Computed values

According to r2SCAN+rVV10, B3ON2F (space group Pnma) has a net spin moment of 0.00 μB/atom.